clean TiN(100), Cl atom (bonded to Mo, and to Ti of the surface; one of 4 alike) of intact adsorbed MoCl5, coverage 0.86 per nm² by r2SCAN on r2SCAN+rVV10 geometries (remark: may be in another magnetic state) -> Bader charge of Cl (ground state) -0.62 e, Bader charge of Cl (with the core hole, counting its charge) -0.04 e, adsorbate's gain of Bader electrons with the core hole (which overstates the charge transfer) 0.70
decomposition of adsorbed CCHCHCC to adsorbed CHCHC and adsorbed C2 on the Ru(10$\bar{1}$5) surface by harmonic transition-state theory on rev-vdW-DF2 (remark: this method missed its lab check on barriers) -> log10 of the forward rate constant in s⁻¹ (200 °C) 3.6, log10 of the forward rate constant in s⁻¹ (300 °C) 5.4, log10 of the forward rate constant in s⁻¹ (400 °C) 6.6, log10 of the backward rate constant in s⁻¹ (300 °C, per site at unit coverages) 2.5
clean amorphous InGaZnO$_4$ surface, surface O atom (bonded to Ga, Zn and In, and to Ga of the adsorbate; 1.8 Å below the adsorbate-free surface's top heavy atom) beside reacted GaMe3 (split into C2H6Ga (on O) and CH3 (on Ga)), coverage 0.86 per nm² by r2SCAN ΔSCF on r2SCAN+rVV10 geometries (remark: its lab check passed, but had no case like this; one small patch, and a learned potential made the glass; other products may be lower) -> core-level O 1s binding energy (from the vacuum level of the adsorbate-free surface, calibrated to one measured line) 536.67 eV, core-level O 1s binding-energy shift (relative to the substrate's own line) 0.63 eV, initial-state part of the O 1s shift (relative to the substrate's own line) 0.68 eV, final-state (screening) part of the O 1s shift (relative to the substrate's own line) -0.05 eV
beta-silicon nitride, Sb$_{Si}$ center, net spin 1 μB at charge 0 and 0 μB at charge -1, in a metastable form at charge -1 by DFT (r2SCAN) (remark: one charge is never the lowest (negative U); such barriers missed their lab check, and real ones can be far lower) -> classical capture barrier from the configuration-coordinate curves (electron capture at charge 0) 0.29 eV, Marcus capture barrier (electron capture at charge 0) 0.18 eV, classical capture barrier from the configuration-coordinate curves (hole capture at charge -1) 1.25 eV, Marcus capture barrier (hole capture at charge -1) 0.81 eV
monoclinic hafnia, nearest-neighbor O$_{i}$–Zr$_{Hf}$ pair, charge 0, on the O site with 3 Hf at 2.04 to 2.14 Å, atom: Hf with 8 O at 2.05 to 2.43 Å, 2.4 Å from the defect by DFT (r2SCAN) -> Bader charge of Hf (ground state) 2.65 e, change in the Bader charge of Hf (from the perfect crystal) 0.00 e
exchange reaction RhCl₃(g) + Zn(C₂H₅)₂(g) → Rh(C₂H₅)Cl₂(g) + Zn(C₂H₅)Cl(g) by transition-state theory with Eckart tunneling on ωB97M-V//ωB97X-D3(BJ) (remark: not checked against measurements; a ground state's spin is unsure; overstated, as the saddle lies below the reactants; the pair may be trapped as a complex) -> log10 of the reaction probability per collision (100 °C, high-pressure limit) -1.0, log10 of the reaction probability per collision (200 °C, high-pressure limit) -1.9, log10 of the reaction probability per collision (300 °C, high-pressure limit) -2.5, log10 of the reaction probability per collision (400 °C, high-pressure limit) -2.9
non-crystalline In–Ga–Zn oxide with [In]:[Ga]:[Zn] = 1:1:2, Zn atom (neighbours O at 1.89, 1.92 and 1.97 Å; nearest metal Zn at 2.69 Å; 2.05 Å from the defect) at an O vacancy holding one H (charge 0; as H on metal; the missing O was bonded to 2 In and 2 Zn; nearest metals In at 1.9 Å, Zn at 2.0 Å, Zn at 2.2 Å, In at 2.7 Å and Zn at 3.5 Å) by HSE06 on r2SCAN geometries (remark: a learned potential made the glass; this form is never the stable one in HSE06) -> net s spin on the atom (in its PAW sphere) -0.001 electrons, net p spin on the atom (in its PAW sphere) 0.008 electrons, net d spin on the atom (in its PAW sphere) 0.012 electrons
theta-aluminum oxide, F$_{i}$ center, in the lowest form on its migration path by DFT (PBEsol) (remark: not checked against measurements) -> relaxation volume (charge -1, Fermi level at the valence band top) 9.8 Å³, relaxation volume (charge -1, Fermi level at the conduction band bottom) 2.6 Å³
the aqueous cleavage of the Si-O bond of Si(CH3)3-OSiH3 (a cluster model of a low-k organosilicate) by acid hydrolysis with H3O⁺, 3 further explicit waters, etchant at 1 mol/L, direct path with no adduct by ωB97M-V/C-PCM//B3LYP-D4 (remark: this method missed its lab check; the change with temperature is unreliable; probably too high, as the hydronium must stay beside the bond) -> log10 of the Eyring rate per bond in s⁻¹ (80 °C, 1 mol/L of etchant) -3.0, log10 of the Eyring rate per bond in s⁻¹ (160 °C, 1 mol/L of etchant) -1.5
the gas-phase dissociation Pt(CO)3(PH3) → Pt(CO)3 + PH3 by r2SCAN-D4//ωB97X-D3(BJ) (remark: not checked against measurements) -> bond dissociation energy at 0 K 0.75 eV
zinc blende AlN with Mg on 8.33% of the cation sites and Hf on 8.33% of the cation sites, stress-free, one quasi-random Al40Mg4Hf4N48 cell by HSE06 on r2SCAN+rVV10 geometries (remark: not checked against measurements) -> energy relative to the wurtzite phase 58.8 meV per formula unit
MoC (molybdenum monocarbide) (P$\bar{6}$m2), Al$_{i}$ migration by DFT (r2SCAN) -> Bader charge of Al (in the lowest state) 2.11 e, magnetic moment of Al (in the lowest state) 0.0 μB, relaxation volume (in the lowest state) 14.4 Å³, shortest Al-C distance (in the lowest state) 1.84 Å, shortest Al-Mo distance (in the lowest state) 2.32 Å
Ce-substituted Pca2₁ HfO$_2$, 6.25% of cation sites, (001) film at +2% biaxial strain, one quasi-random Hf30Ce2O64 cell, single domain, axis 1 the long one and 3 along the polarization as counted from fluorite by r2SCAN+rVV10 (remark: not checked against measurements) -> elastic constant C11 265 GPa, elastic constant C22 379 GPa, elastic constant C33 359 GPa, elastic constant C23 114 GPa, elastic constant C13 75 GPa, elastic constant C12 85 GPa
N dangling bond (backed by two Si) near the interface of SiO2 on Si3N4 (model 2), 1.2 Å into the amorphous Si3N4 from interface 2 by hybrid DFT (HSE06) (remark: one site in one model) -> net spin moment (charge state +1) 0.00 μB, length of the N atom's shortest bond, to N (charge state +1) 1.702 Å, intrinsic atomic orbital (IAO) charge of the N atom (charge state +1) -0.70 e
Ge–Si oxidation reaction between HO$_2$⁻ and the Ge(SiH$_3$)$_2$F–SiH$_3$ molecular cluster model of SiGe in aqueous solution, 3 further explicit waters, etchant at 1 mol/L, multistep oxidation by ωB97M-V/SMD//B3LYP-D4 (remark: this method missed its lab check; no saddle was found, so a constrained structure stands in for it) -> electronic energy of the first transition state relative to the separated reactants (Si-O forms) -39.2 kJ/mol
an isolated pair of neutral S and Ba atoms, lowest electronic state found, spin-unrestricted by scalar-relativistic r2SCAN (remark: spin-contaminated, so the true ground state's may differ) -> net number of unpaired spins (0.3 Å apart) 2
SiO$_2$-covered Si(001) (model #2), Si atom (bonded to 1 O at 1.68 Å and 3 Si at 2.36 to 2.39 Å; 1.7 Å from the defect's centre; 2.5 Å into the Si from the interface) at a regular Si-Si bond with added 2 H (charge 0; 1.3 Å into the Si from the interface) in a stack by PBEsol ΔSCF on HSE06 geometries (remark: atoms' shifts narrowly missed their lab check; one small model of the interface; atoms move off their sites; the named bond stays whole, and another breaks; the frozen core made Si's shifts 12% too large in test molecules) -> core-level Si 2p binding-energy shift (relative to the mean line inside the Si without the defect) 0.88 eV, initial-state part of the Si 2p shift (relative to the mean line inside the Si without the defect) 0.53 eV, final-state (screening) part of the Si 2p shift (relative to the mean line inside the Si without the defect) 0.35 eV
GaCl$_3$(AsH$_3$) → GaCl$_3$ + AsH$_3$ (gas phase) by CCSD(T)//ωB97X-D3(BJ) (remark: not checked against measurements) -> bond dissociation energy at 0 K 0.52 eV
amorphous WN with one added B atom, relaxed from the largest voids, mean over sites by DFT (r2SCAN) (remark: not checked against measurements; a learned potential made the glass; the glass settled further at some sites) -> solution energy (against bulk B) 0.08 eV
hydroxyl-terminated MgO(111) with 13.1 bridging OH groups per square nanometer, Ti atom (bonded to 4 Cl, and to O of the surface) of intact adsorbed TiCl4, coverage 1.09 per nm² by r2SCAN ΔSCF on r2SCAN+rVV10 geometries (remark: not checked against measurements; a bond of the surface opens; less sure, as electrons probably drifted into a level that the hole pulls down; less sure for a transition metal in a compound) -> core-level Ti 2p3/2 binding-energy shift (relative to Ti bonded to 4 Cl in gaseous TiCl4) -4.54 eV, final-state (screening) part of the Ti 2p3/2 shift (relative to Ti bonded to 4 Cl in gaseous TiCl4) -1.07 eV
reaction MoOCl4(g) + 6 Si2Cl6(g) + H2(g) → MoSi2(s) + 10 SiCl4(g) + H2O(g) by CCSD(T) with measured sublimation enthalpies and rev-vdW-DF2's formation energy of the solid -> reaction enthalpy at 298 K -6.64 eV
H-terminated Si(001)-(2×1) with rebonded SB steps, reaction Si3H8(g) + H* → Si2H5* + SiH4(g) (exchange with a surface group; the molecule's Si atom gives one of its own H atoms to the leaving group, and takes the surface's) at a surface Si atom that is rebonded to a step, 4.73 nm² cell by r2SCAN+rVV10 (remark: not checked against measurements) -> adsorption energy before reaction (negative if bound) -0.43 eV, reaction energy (from the separated reactants to the separated products) -0.39 eV, reaction energy (from the separated reactants to the adsorbed products, before desorption) -0.64 eV, desorption energy of the gaseous product 0.25 eV
the reaction Co(Me-amd)2* + O* → Co(CH3NC(CH3)NCH2)(Me-amd)* + OH* on Co(0001), Me-amd: N,N'-dimethylacetamidinate by optB88-vdW//rev-vdW-DF2 (remark: the same calculation in rev-vdW-DF2 missed its lab check) -> activation barrier from the separately adsorbed reactants 1.15 eV
AlAs (aluminum arsenide) (F$\bar{4}$3m), Frank partial at the edge of a vacancy-type faulted loop, Burgers vector 1/3⟨111⟩, line along ⟨110⟩, fault plane (111), lowest core structure found, dipole array with cores 17 Å apart by DFT (r2SCAN) (remark: not checked against measurements; a split core, whose energy depends on the cell) -> core energy (core radius b, mean of the Al and As cores) 0.869 eV/Å, line energy (core, elastic and stacking fault parts, mean of the Al and As cores) 1.066 eV/Å
formation of 2 OH* from H$_2$O* and O* on the Al/Co-terminated (110) facet of CoAl by harmonic transition-state theory on rev-vdW-DF2 (remark: this method missed its lab check on barriers) -> log10 of the backward rate constant in s⁻¹ (300 °C, per site at unit coverages) 9.9
intermediate in the aqueous cleavage of the Ga-N bond of [Ga(OH)3-NH2]⁻ (a cluster model of GaN in an alkali) by HF2⁻, 3 further explicit waters, etchant at 1 mol/L, a path on which the metal first binds the new group; at this point: with the bond whole and a new group other than water on the metal by B3LYP-D4/C-PCM (remark: continuum solvation is poor at so high a charge) -> Ga-N distance (bond to the leaving group) 2.120 Å, Ga-F distance (new bond) 1.974 Å, angle between the new bond and the bond to the leaving group 175 degrees
α-cristobalite SiO2(101) with 4.9 single silanols per nm², Cl atom (in CHCl3MoO2; bonded to Mo; Cl-Mo 2.29 Å; one of 2 alike) of the adsorbed product of the step O-MoCl4* + HCOOH → O-MoCl3(O2CH)* + HCl (earlier: MoCl5 binds at O-H and loses Cl as HCl), coverage 0.61 per nm² by PBEsol ΔSCF on r2SCAN+rVV10 geometries (remark: not checked against measurements; the product may have lower forms) -> core-level Cl 2p3/2 binding-energy shift (relative to Cl bonded to H in gaseous HCl) -2.55 eV
bare β-Ga$_2$O$_3$(010), reaction Hf(NMe2)4 → Hf(NMe2)3* + NMe2* (dissociative adsorption), 1.37 nm² cell by HSE06-D3(BJ)//r2SCAN+rVV10 (remark: r2SCAN+rVV10 missed its lab check on barriers; a lower path may exist; the saddle may be that of another motion) -> activation barrier (from the adsorbed state) 0.27 eV, transition-state energy (relative to the separated reactants) -4.80 eV, reverse barrier 1.82 eV
gas-phase reaction HfCl3(OtBu) → HfCl2(OtBu) + Cl by a collision-limit estimate on ωB97M(2)//PBE0-D3(BJ) (remark: not checked against measurements) -> log10 of an upper bound on the high-pressure rate constant in s⁻¹ (200 °C) -38.8, log10 of an upper bound on the high-pressure rate constant in s⁻¹ (300 °C) -29.0, log10 of an upper bound on the high-pressure rate constant in s⁻¹ (400 °C) -22.1
SiBr$_2$I$_2$ on Si-terminated TaSi$_2$(10$\bar{1}$2) by rev-vdW-DF2 (remark: this method missed its lab check on binding energies) -> harmonic free energy of adsorption at 10 Pa (200 °C) 0.70 eV, harmonic free energy of adsorption at 10 Pa (300 °C) 0.97 eV, harmonic free energy of adsorption at 10 Pa (400 °C) 1.23 eV
Si$_{0.5}$Ge$_{0.5}$(100)-(2×1):H (one H per dimer atom), etch step (*Ge)(*Si)SiH2 + H(g) → (*Ge)SiH3 + *Si• (H• breaking the Si-Si back bond; once the site has reacted with 1 H2), at a site with one Si that starts bonded to H at 1.49, H at 1.49, Si at 2.35 and Ge at 2.39 Å, whose 2.35 Å bond breaks, 1.22 nm² cell by HSE06-D3(BJ)//r2SCAN+rVV10 (remark: its k-points omit Γ, so the gap may be too wide; one random arrangement of the alloy) -> theoretical gap of the thin slab with its surface states (before the step) 2.14 eV, highest occupied level of the slab (before the step, relative to vacuum) -5.26 eV, lowest unoccupied level of the slab (before the step, relative to vacuum) -3.12 eV, theoretical gap of the thin slab with its surface states (with the products adsorbed) 1.17 eV
Al-terminated CsCl-type NiAl(100) with 16.0 O atoms per nm², deposited at random and annealed, mean of 2 samples, 131 Å² surface cell by LAK + Boltzmann transport (remark: the same calculation in r2SCAN missed its lab check on pure metals) -> diffuseness 1 - p of electron scattering (share of drift momentum lost, 0 if specular) 0.497, added resistivity times thickness per surface of a thick film 5.60 μΩ cm nm